Simulation summary

TiPtSi (Pnma), r2SCAN structure, axes b < a < c
functional: HSE
ballistic conductance per area (across the (111) plane): 0.0590 ×10¹⁵ S/m²

electron-induced dipolar dissociation of gaseous IrF(CO) into F⁻ and Ir(CO)⁺
functional: r²SCAN-D4//ωB97X-D3(BJ)
remark: not checked against measurements
thermochemical threshold energy at 0 K: 9.78 eV

Si(100)-(2×1), with one H on each dimer atom versus methylated amorphous SiO2 (a model of SiOCH), with 2.8 Si-CH3 and 1.4 OH per nm², initial uptake of Si2Cl6 with no inhibitor, 10 Pa precursor partial pressure
functional: transition-state theory on rev-vdW-DF2//r²SCAN+rVV10 (no better than guessing on published processes)
remark: this method missed its lab check on sticking probabilities; first steps on ideal surfaces, not a film's selectivity; one patch of a glass that a learned potential made; the limits are for a further step that takes 1 s or no time; the slab may have a lower form; this approach missed its lab check on selectivity
lower limit of log10 of the uptake rate on H-terminated Si over that on SiOCH (250 °C): -7.6
lower limit of log10 of the uptake rate on H-terminated Si over that on SiOCH (400 °C): -5.6
lower limit of log10 of the uptake rate on H-terminated Si over that on SiOCH (550 °C): -4.4
upper limit of log10 of the uptake rate on H-terminated Si over that on SiOCH (250 °C): -4.5
upper limit of log10 of the uptake rate on H-terminated Si over that on SiOCH (400 °C): -3.2
upper limit of log10 of the uptake rate on H-terminated Si over that on SiOCH (550 °C): -2.4

clean Cu(111), tricarbonyl(trimethylenemethane)ruthenium adsorbed on a full inhibitor layer of pyridine (bound by pyridine → C5H4N* + ½ H2; 4.7 per nm²), less one molecule per cell,, A = 1.48 nm², P = 10 Pa
functional: transition-state theory on r²SCAN+rVV10
remark: not checked against measurements; with estimated vibrations
log10 of the equilibrium fractional coverage by the intact molecule, ignoring reactions (250 °C): -8.8